First-principles data

Within r²SCAN, Ca2ZnGa2 (Cmcm) is found to have a formation energy of -0.5 eV per atom.

La2SnSbTe2 (P-4m2) was studied in phonons alone in PBEsol, at 300 K, where its mean free path of electrons at 300 K equals 4.9 nm.

LaLi2Sn (Fm-3m, no. 225) was studied in GGA-PBE, where its formation energy equals -0.5 eV per atom.

ZrTcSi (P-62m) was studied in r²SCAN, where its volume equals 16 Å³ per atom.

Cl2GeNa2Se (Pmn2_1, no. 31) was studied in r2SCAN+rVV10, where its formation energy equals -1.5 eV per atom.

Within r2SCAN+rVV10, Sr2HgPb (I4/mmm) is found to have a volume of 32 Å³ per atom.

C4O4RbTl (Cm, no. 8) was studied in r²SCAN, where its density equals 4.07 g/cm³ and its cohesive energy equals 5.35 eV/atom.

Co2P2Rb (I4/mmm, no. 139) was studied in r²SCAN, where its formation energy equals -0.6 eV per atom.

HSi (Pnma, no. 62) was studied in HSE06, where its calculated least direct gap equals 2.09 eV.

Within HSE06, CaMnP2Zn (P2/m, no. 10) is found to have a calculated band gap of 1.6 eV.

Within r²SCAN, B31 MnP is found to have a spin polarisation of the current, negative for the minority spin of 0.0 %, a lowest plasma frequency of any direction of 2.36 eV, a highest plasma frequency of any direction of 2.81 eV, a resistivity times mean free path of 20.3 10⁻¹⁶ Ω m², a resistivity times mean free path, along the best axis of 17.9 10⁻¹⁶ Ω m² and a resistivity times mean free path, along the worst axis of 22.3 10⁻¹⁶ Ω m².

Within r²SCAN, NaSnTa2S4 (P3m1) is found to have a net magnetic moment of 0.0 μB per atom.

Ba2N2NiRh (Pmmm, no. 47) was studied in r²SCAN, where its resistivity at 300 K of a square wire 8 nm wide in r2SCAN equals 8.0 μΩ cm.

GaSbTeZn (R3m, no. 160) was studied in HSE06, where its calculated band gap equals 1.3 eV.

Within r²SCAN, P2Pt (C2/c, no. 15) is found to have a net magnetic moment of 0.0 μB per atom.

When CaO3Ti (Pnma) is measured, the band gap is 3.5 eV (powder). CaO3Ti (R3c, no. 161) was studied in HSE06, where its calculated band gap equals 4.4 eV.